With MS2, we obtain for rhombohedral CsAg2RhF6 (R-3, rhombohedral) (remark: doubtful: it includes the strain energy of another functional's geometry) a formation energy of -1.6 eV per atom.